{"compound": "P impurity in the Σ5 (001) twist GB of fcc Cu", "system": "solute coverage of one atom per 0.64 nm²", "method": "GGA-PBEsol", "remark": "the same calculation in r2SCAN missed its lab check", "solute segregation energy to the lowest-energy site from a substitutional site in bulk Cu (negative if bound) [eV]": -0.47}
{"compound": "Al at the coincidence interface of Cu(111) with Mo(110)", "system": "substituting on the most compressed Cu site, one solute atom per 1.11 nm², matched at 10:8 surface cells, rotated by 5.3°, Mo strained by 0.3% and -1.7%", "method": "r2SCAN meta-GGA", "remark": "not checked against measurements; an idealized interface, with no sites tried inside the Mo", "solute binding energy relative to a substitutional site in bulk Cu, negative if bound [eV]": 0.03}
{"compound": "interfacial Ag in the Cu(111)/N-TaN(0001) coincidence interface (N-terminated TaN, WC structure type)", "system": "solute coverage 1 atom per 0.66 nm², 4:3 coincidence cell, 30° rotation, TaN strained -0.6% and -0.6%", "method": "GGA-PBEsol", "remark": "not checked against measurements; an idealized interface, with no sites tried inside the TaN", "solute segregation energy to the lowest-energy site from a substitutional site in bulk Cu (negative if bound) [eV]": -0.06}